YFeC₂ (Amm2)
functional: SevenNet-0 (machine-learned potential)
remark: without LO-TO splitting
top optical phonon: 1182 cm-1

Rb₂MgBr₂Cl₂ (I4/mmm)
functional: PET-MAD-S 1.6 (machine-learned potential)
remark: without LO-TO splitting
top optical phonon: 252 cm-1

Mo₈Pd (I4/mmm)
functional: SevenNet-0 (machine-learned potential)
remark: without LO-TO splitting
top optical phonon: 204 cm-1

C₁₈H₁₂Br₄ (P-1), at 4 gigapascals
functional: rVV10
remark: without LO-TO splitting
top optical phonon: 3161 cm-1

LiScRhPt (F-43m)
functional: HSE06 hybrid DFT
remark: without LO-TO splitting
top optical phonon: 400 cm-1

Hf2GaC (R3m)
functional: GGA-PBEsol
remark: without LO-TO splitting
top optical phonon: 616 cm-1

Au₃Cu₃P₂S₈ (P1)
functional: PET-OMat-S (machine-learned potential)
remark: without LO-TO splitting
top optical phonon: 563 cm-1

AgBSe₂ (I-42d)
functional: PET-OMat-S (machine-learned potential)
remark: without LO-TO splitting
top optical phonon: 554 cm-1

In₂CuMnS₄ (Amm2)
functional: MACE-MPA-0 (machine-learned potential)
remark: without LO-TO splitting
top optical phonon: 290 cm-1

C₄H₅AsO₄S (P-1)
functional: r²SCAN+rVV10
remark: without LO-TO splitting
top optical phonon: 3174 cm-1

Ti₈NiCd₃ (P4/mmm)
functional: PET-OMat-S (machine-learned potential)
remark: without LO-TO splitting
top optical phonon: 292 cm-1

CH₂ClI (Pna2₁), at 2 gigapascals
functional: rVV10
remark: without LO-TO splitting
top optical phonon: 3131 cm-1

GeCl₂F₃I (Cmce)
functional: rVV10
remark: without LO-TO splitting
top optical phonon: 706 cm-1

Ti₃SbO₂ (P-3m1)
functional: HISS
remark: without LO-TO splitting
top optical phonon: 476 cm-1

FeNi₂Ge (Fm-3m)
functional: SevenNet-0 (machine-learned potential)
remark: without LO-TO splitting
top optical phonon: 205 cm-1

C₅RuSe₅ (C2/c)
functional: rVV10
remark: without LO-TO splitting
top optical phonon: 1166 cm-1